First-principles data

At the transition-state theory on optB88-vdW//r²SCAN+rVV10 (no better than guessing on published processes) level, the initial uptake of tricarbonyl(trimethylenemethane)ruthenium after the inhibitor pyridine (100 Pa; a full layer wherever it stays) on bare (001)-oriented C54 TiSi2 compared to amorphous SiO2 having 4.1 OH sites per square nanometer (p_precursor = 10 Pa) (remark: r2SCAN+rVV10 missed its lab check on sticking probabilities; first steps on ideal surfaces, not a film's selectivity; one patch of a glass that a learned potential made; the reference surface relaxed to a lower form; the slab has a lower form; this approach missed its lab check on selectivity; uptake on TiSi2(001) is rough) shows a log₁₀ of the uptake selectivity ratio, TiSi2(001) over SiO2, at 150 °C of -23.3.